The (110) facet of tetragonal AlMoNbTi in #99 (9.2 Å thick) was studied in r2SCAN+D3(BJ)-ATM+SOC, where its surface energy γ equals 2.53 J/m^2. Within BEEF-vdW, the (11-20) surface of HfTiNbN3 in P3m1 (9.3 Å film) (remark: doubtful: it includes the strain energy of another functional's geometry) is found to have a surface energy γ of 2.43 J/m^2. The (110) facet of tetragonal Au2InSb in #123 (8.4 Å thick) was studied in PET-MAD-S 1.6 (machine-learned potential), where its surface energy γ equals 0.38 J/m^2. The (11-20) facet of hexagonal HNiOCl in #186 (6.6 Å thick) was studied in r2SCAN+rVV10, where its surface energy γ equals 0.67 J/m^2. The (100) facet of tetragonal Ni2PtTi2 in #127 (6.7 Å thick) was studied in HISS (remark: doubtful: it includes the strain energy of another functional's geometry), where its surface energy γ equals 2.54 J/m^2. Within MS-PBEl, the (110) surface of ZrPd2In in Fm-3m (6.9 Å film) (remark: doubtful: it includes the strain energy of another functional's geometry) is found to have a surface energy γ of 1.36 J/m^2. Within HSE, the (110) facet of tetragonal Ga5Co4Mn in #123 (7.9 Å thick) (remark: doubtful: it includes the strain energy of another functional's geometry) is found to have a surface energy γ of 0.89 J/m^2. Within SevenNet-l3i5 (machine-learned potential), the (110) surface of ScHfZn2 in P4/mmm (4.6 Å film) is found to have a surface energy γ of 1.06 J/m^2.